r²SCAN+U+rVV10 gives MnSi2O6 [P-1, No. 2] an E_form of -2.6 eV per atom.

r2SCAN meta-GGA gives the (0001) surface of Ga2TiSe4 [P3m1] a surface energy σ of 0.0 J m⁻².

r²SCAN0 predicts that Ba7Ca16GeBr48 [P31m] has a calculated energy gap of 5.7 eV.

r²SCAN+rVV10 gives the (10-14) surface plane of Sn2PBr [R-3m, No. 166] a vacuum work function of 3.9 eV.

r2SCAN meta-GGA gives Ti3W4C7 [P6_3/mmc, No. 194] an average volume per atom of 10 Å3/atom.

r2SCAN meta-GGA gives the (110) surface of Sr2AlSbO6 [Fm-3m] a surface energy σ of 1.6 J m⁻².

r²SCAN+rVV10 predicts that Tl2WO6 [P321, No. 150] (remark: no self-trapped carrier was found) has an electron self-trapping energy of 0.00 eV.

r²SCAN+rVV10 predicts that ScGaS3 [P3c1, No. 158] has a magnetization M of 0.0 μB per atom.

a search for surface states (r²SCAN) gives Ga2Si3O9 [P-1] (remark: may differ on a face or cut of like energy) a calculated total in-gap energy width of surface states of 1.17 eV, a calculated energy by which filled surface states extend into the bandgap of 0.39 eV and a calculated extension of empty surface states into the gap from the conduction band edge of 0.78 eV.

r2SCAN meta-GGA predicts that LiCoNi [P-3m1, No. 164] (remark: the magnetic order is undecided) has a magnetization M of 0.0 μB per atom.

r²SCAN+rVV10 gives Pd(SeO3)2 [P21/c] a mass density of 4.77 g cm⁻³, an energy above the convex hull of competing phases of -56 meV/atom and an energy of cohesion of 3.72 eV per atom.

r2SCAN meta-GGA predicts that MnFeH4 [P1] has a maximum atomic magnetic moment μ_max of 3.69 μ_B, a magnetization of 0.09 T and an energy change from FM to the most stable non-FM ordering of -140 meV per magnetic atom.